First-principles data

tetragonal ordered Hf0.75Zr0.25O2 (P-42m), (001) biaxial strain, ε = +2% by HSE06@PBE -> theoretical band gap 6.0 eV
trigonal HfSe4Sn (P-3m1), (0001) biaxial strain, ε = +1.6% by HSE06@PBE -> theoretical band gap 0.9 eV